DFT results

When Co13Rh3 (space group Cmm2, #35) is calculated with PBEsol, the unit cell dimension a is 5.061 Å, the b lattice parameter is 8.056 Å, the unit-cell edge length c is 8.675 Å, the volumetric mass density is 10.09 g/cm³ and the average nearest-neighbor distance is 2.447 Å.